Calculations on BiHfNi in Pmma with r²SCAN, intrinsic part, bands filled at 300 K yield a r2SCAN SHC of -1 ħ/e S/cm and a SHC for spin along the spin-current direction (r2SCAN) of 119 ħ/e S/cm. Calculations on Ca₃Pb₂Pd₂ in Pbcm with r²SCAN, intrinsic part, bands filled at 300 K yield a r2SCAN SHC of 170 ħ/e S/cm and a SHC for spin along the spin-current direction (r2SCAN) of 264 ħ/e S/cm.